First-principles data

EAM (force field) run on Ni8W in I4/mmm finished: bulk modulus K = 196 GPa
PBEsol run on CdAgTlS2 in P2/c finished: bulk modulus K = 29 GPa
r2SCAN+D3(BJ) run on Ca4PdCuZn2 in P-6m2 finished: bulk modulus K = 32 GPa
r²SCAN run on SrMg in Pm-3m finished: bulk modulus K = 21 GPa